| Crystal | System | Method | Remark | NQCC C_Q for ¹⁷O [MHz] |
|---|---|---|---|---|
| InGaZnO₄ with an amorphous structure | O atom (bonded to 1 Ga and 3 Zn; 3.99 Å from the defect) at an O vacancy holding two H (charge 0; as two H on metals; the missing O was bonded to 3 In and 1 Zn; nearest metals In at 1.8 Å, Zn at 2.0 Å, In at 2.2 Å, In at 2.6 Å and Ga at 3.5 Å) | HSE06 on r²SCAN geometries | such values missed their lab check; a learned potential made the glass; includes a lasting rearrangement of the glass | -3.67 |